Simulation summary

formula  system  theory  remark  result
α-quartz SiO₂  copper-carbon pair (Cuᵢ–C_Si), lowest-energy structure taken separately for each charge  DFT (r2SCAN)  the supercell may bias an open shell's anisotropy; not checked against measurements  lowest eigenvalue of the elastic dipole tensor in charge state +2, with the Fermi level at the VBM (positive for lattice expansion) -8.5 eV; middle principal elastic dipole moment at charge +2, Fermi level at VBM (sign convention: positive expands the crystal) -5.4 eV; P_max(q = +2, EF = E_VBM), largest eigenvalue of the elastic dipole tensor (positive = expansion) 6.3 eV
polar orthorhombic (Pca21) HfO2 with Mg on 3.12% of the cation sites and compensating vacancies on 1.56% of the O sites  (001) film at 0% biaxial strain, one quasi-random Hf31MgO63 cell, uniform polarization reversal with the polar and spacer layers swapping roles  r2SCAN+rVV10  -  average anion displacement relative to the cations 0.550 Å; average dynamical charge per anion along the switching path -1.95 e